formula	symmetry	case	functional	remark	result
trigonal Cs<sub>2</sub>NaRhCl<sub>6</sub>	P-3m1, trigonal	-	r2SCAN+D3(BJ)+SOC	-	V/N 28.2 Å^3/atom
K3RbTl4S4	P3m1	-	BEEF-vdW	-	ΔE<sub>f</sub> -0.78 eV atom⁻¹
tetragonal Y<sub>4</sub>Zr	I4/m, tetragonal	-	DFT (r2SCAN)	-	V/N 30.6 Å^3/atom
trigonal LaAgCdSb<sub>2</sub>	P3m1, trigonal	-	DFT (r2SCAN)	-	average electron effective mass 0.32 m_0
monoclinic ordered In<sub>0.25</sub>Al<sub>0.75</sub>P<sub>0.5</sub>Sb<sub>0.5</sub>	C2, monoclinic	-	hybrid DFT (HSE06)	-	calculated VBM–CBM gap 1.78 eV
rhombohedral ordered Cd<sub>0.6</sub>Zn<sub>0.4</sub>Se<sub>0.2</sub>Te<sub>0.8</sub>	R3m, rhombohedral	-	DFT (PBEsol)	-	lowest zone-center optical phonon frequency (negative if imaginary) 22.85 cm-1; average κ<sub>L</sub> at 300 K 4.701 W/m·K; basal-plane (⊥ c) lattice thermal conductivity at T = 300 K 4.867 W/m·K; isotopically pure lattice thermal conductivity κ<sub>pure</sub> at 300 K, averaged over x, y and z 4.797 W/m·K
orthorhombic PbGeSiN<sub>4</sub>	Imma, orthorhombic	-	PET-OMat-S (machine-learned potential)	without LO-TO splitting	top zone-centre optical mode 744 cm-1
AlB4N5	I-4	at 2 GPa	DFT (r2SCAN)	-	a 5.933 Å; c 3.786 Å; density 3.495 g/cm3; average nearest-neighbour interatomic distance 1.594 Å; d<sub>min</sub>(N–first shell) 1.564 Å; longest N bond length in the first coordination shell 1.617 Å
trigonal Ti<sub>3</sub>C<sub>2</sub>N	P-3m1, trigonal	-	r2SCAN+SOC	-	V/N 9.9 Å^3/atom
SrZnO2	P3121	-	DFT (r2SCAN)	-	hole conductivity effective mass (directional harmonic mean) 2.454 m_0
rhombohedral Zr<sub>2</sub>Ir<sub>3</sub>Cd<sub>2</sub>	R-3m, rhombohedral	uniaxial strain ε = +2.4% along [1-100]	DFT-LDA	-	density of states within about 0.2 eV of the Fermi energy 0.512 states/eV per atom
LaTiP₂	R-3m, #166	-	DFT (r2SCAN)	-	density of states within about 0.2 eV of the Fermi energy 0.543 states/eV per atom; average Fermi velocity 4.211 10⁵ m/s